DFT results

Q: What does r2SCAN+D3(BJ) give for Hf2TiTe6 in P-3m1?
A: The D_calc is 7.355 g/cm3, the mean NN distance is 2.840 Å, the length of lattice vector a is 3.906 Å, the c is 20.00 Å and the average of the 3 shortest interatomic distances from the Te site is 2.840 Å.